First-principles data

crystal; case; functional; remark; EB(Hf 4f7/2) − EB(substrate Hf 4f7/2) [eV]
bare monoclinic-phase HfO₂ (001) substrate; "surface Hf atom (bonded to 6 O, and to N of the adsorbate; 0.6 Å below the adsorbate-free surface's top heavy atom) beside intact adsorbed HfCp(NMe2)3, at a coverage of 0.95/nm²"; PBEsol ΔSCF on r2SCAN+rVV10 geometries; "its lab check passed, but had no case like this; the surface is metastable, as it has a lower form; partly dissociated, with a bond stretched by over 18%; a bond of the surface opens; less sure for a transition metal in a compound"; -0.19